Calculated properties

| crystal | theory | energy relative to the R3m structure [meV/atom] |
|---|---|---|
| 2H-SiC | PET-OMAD-S (machine-learned potential) | 4.34 |